Q: What does mBJ give for Al6As5Sb (Pm, No. 6)?
A: The onset of strong absorption (10 per μm) is 3.174 eV, the reflectance at 589 nm is 27.41 %, the refractive index at 589 nm is 3.198, the extinction coefficient at 589 nm is 0.009, the refractive index at 193 nm is 1.332 and the extinction coefficient at 193 nm is 2.691.

Q: What does HSE06 hybrid DFT give for GeNa4Si3 (Pmm2, No. 25) (ε_biax = +1% in the (010) plane)?
A: The density of states within about 0.2 eV of the Fermi level is 0.194 states/eV per atom.

Q: What does HSE06 hybrid DFT give for CoRh3Sc2Sn2 (Fmmm, No. 69) (ε_[100] = +1.5%, uniaxial)?
A: The computed band gap is 0.00 eV.

Task: estimate the SCAN+rVV10 result for MgTiFe4 (F-43m) (+1% uniaxial strain along [111], other dimensions held) (remark: doubtful).
Answer: net moment 1.10 μB per atom

Q: What does optPBE-vdW give for HgMg2Se2Te (Cm, No. 8) (remark: doubtful)?
A: The hole mass (harmonic mean over directions) is 0.314 m_e.

Task: estimate the SG4 result for AlGaIn6N6Sb2 (Cm, No. 8).
Answer: computed band gap 0.00 eV

Task: estimate the GFN1-xTB (tight binding) result for 15R-CSi (R3m, No. 160) (applied [11-20]–[1-100] shear of +0.75%) (remark: doubtful).
Answer: mean electron mass 0.55 electron masses
When unstrained CSi (15R, R3m) is measured, the electron mass is 1 m_e.

Task: estimate the r2SCAN meta-GGA result for GaIn3N2Sb2 (Pm) (remark: doubtful: the average over energy may be far from the value at the Fermi level itself, and can even change the other way).
Answer: density of states within about 0.2 eV of the Fermi level 0.280 states/eV per atom

Task: estimate the r2SCAN meta-GGA result for Cs2HgSe2 (C2/m) (+1.2% biaxial strain in the (001) plane).
Answer: mean electron mass 0.41 electron masses

Q: What does LDA+SOC give for Ga2CrTeO8 (Cmmm)?
A: The density of states within about 0.4 eV of the Fermi level is 0.206 states/eV per atom, the largest spin moment on one atom is 1.935 μB and the largest orbital moment on one atom, in size is 0.021 μB.

Task: estimate the GGA-PBEsol result for AuPd2Sr4 (R3m, No. 160) (R3m chemical order, 75% hetero-pairs).
Answer: volume 29.1 Å³ per atom

Task: estimate the DFT-LDA result for CuHf4Rh (Cmmm, No. 65).
Answer: density of states within about 0.2 eV of the Fermi level 0.519 states/eV per atom

Q: What does r²SCAN+D4 give for C16H4Br4N4 (P-1, No. 2) (ε_biax = +2.4% in the (100) plane)?
A: The computed smallest direct gap is 1.735 eV.

Task: estimate the GGA-PBEsol result for Ru2Ir3Co (Amm2).
Answer: lattice constant a 4.258 Å, lattice constant b 2.694 Å, lattice constant c 13.88 Å, density 17.47 g/cm³, mean distance to the nearest neighbour 2.604 Å and shortest distance from Ir to its first shell of neighbours 2.576 Å

Task: estimate the AM05 result for Pb2SeTe (Fd-3m, No. 227) (remark: doubtful: it includes the strain energy of another functional's geometry).
Answer: energy relative to the Imma order -13.36 meV/atom

Q: What does DFT-LDA give for Co2Fe2Sn (R-3m, No. 166)?
A: The bulk modulus is 206 GPa.

Q: What does r²SCAN+SOC give for Sc2Pb3Ge (Pm) (remark: doubtful: it includes the strain energy of another functional's geometry)?
A: The energy of formation is -0.33 eV per atom.

Task: estimate the HSE06+BSE result for F8SnSr2 (C2/m, No. 12).
Answer: binding energy of the lowest direct exciton 1.805 eV, energy of the lowest bright exciton 5.098 eV, onset of strong absorption (10 per μm) 5.082 eV, reflectance at 589 nm 3.980 % and refractive index at 589 nm 1.498

Task: estimate the rVV10 result for AgSbSe2 (R-3m, No. 166).
Answer: density of states within about 0.2 eV of the Fermi level 0.104 states/eV per atom

Q: What does SevenNet-0 (machine-learned potential) give for Se3W (Pm-3m, No. 221) (remark: doubtful: it includes the strain energy of another functional's geometry)?
A: The energy of formation is 0.24 eV per atom.

Q: What does HSE06 hybrid DFT give for Co2FeMnNi8 (P-31m, No. 162)?
A: The net moment is 1.45 μB per atom.

Q: What does DFT-LDA give for Ba3O8Pb5 (I4mm, No. 107) (remark: doubtful: it relaxed to a cell whose proportions differ from the given one's by over 8%)?
A: The volume is 18.7 Å³ per atom.

Task: estimate the r2SCAN meta-GGA result for CoFeTiV (F-43m, No. 216) (ε_biax = -0.8% in the (001) plane).
Answer: density 7.097 g/cm³, mean distance to the nearest neighbour 2.532 Å, shortest distance from V to its first shell of neighbours 2.532 Å, longest distance from V to its first shell of neighbours 2.532 Å and strain normal to the (001) plane 0.533 %

Q: What does r²SCAN+D3(BJ) give for C10H6Ga2F4N4 (C2/m, No. 12) (ε_[001] = -1.5%, uniaxial)?
A: The lattice constant a is 10.71 Å, the lattice constant b is 9.345 Å, the lattice constant c is 6.132 Å, the density is 2.170 g/cm³, the mean distance to the nearest neighbour is 1.308 Å and the shortest distance from F to its first shell of neighbours is 1.761 Å.